DFT results

Crystal; Space group; Functional; Volume per atom [Å³/atom]
BaN; C2/m, #12; HSE06; 30.9
RbNaBaH4; I4mm; r²SCAN; 18.9
In2LiMg2; C2/m, #12; r²SCAN; 21.8
Cu2ILa2; P-6m2, #187; r2SCAN+rVV10; 27.1